Calculations on ordered IrIn<sub>0.5</sub>Ga<sub>0.5</sub> [P4/mmm] with MACE-MPA-0 (machine-learned potential) (remark: without LO-TO splitting) yield a highest optical phonon frequency at Γ of 204 cm-1.
Calculations on Cd<sub>3</sub>Zn<sub>3</sub>S<sub>4</sub>Se<sub>2</sub> [Cm] with r2SCANh yield an average volume per atom of 23.3 Å³/atom.
Calculations on a Pt<sub>Cu</sub> center in stannite Cu<sub>2</sub>ZnGeTe<sub>4</sub> (sublattice concentration 1/10) with PBEsol yield a theoretical HOMO-LUMO gap of 0.000 eV.
Calculations on the Cd<sub>2</sub>Zn<sub>3</sub>S<sub>3</sub>Se<sub>2</sub> (100) surface [Imm2] (6.0 Å thick) with HSE06 yield a theoretical minimum direct energy gap of 2.682 eV.
With MS2, we obtain for a Ga<sub>Zn</sub> center (site 1 of 2) in ordered Mg<sub>0.5</sub>Zn<sub>0.5</sub>O [Pmma] (sublattice concentration 1/8) (remark: doubtful: it includes the strain energy of another functional's geometry) an energy of substitution of 1.24 eV.
Calculations on a V<sub>Te</sub><sup>0</sup> center (site 3 of 5) in Hf<sub>4</sub>TaSe<sub>5</sub>Te<sub>5</sub> [P3m1] (cell size N<sub>atoms</sub> = 45) with r2SCAN (remark: doubtful: the cells may differ in a second way, such as a distortion that only some of them made, so their differences needn't come from the stated change) yield a D(E) averaged from about 0.4 eV below to about 0.4 eV above E<sub>F</sub> of 0.315 states/eV per atom.
With r2SCAN, we obtain for IrIn<sub>2</sub>BiO<sub>8</sub> [Cmmm] (remark: not the ground state) a magnetic moment per atom of 0.17 μB/atom.
Calculations on the LaNi<sub>3</sub>Si<sub>2</sub> (10-10) surface [P6<sub>3</sub>/mmc] (10.2 Å thick) with r2SCAN yield a D(E) averaged from about 0.2 eV below to about 0.2 eV above E<sub>F</sub> of 0.618 states/eV per atom.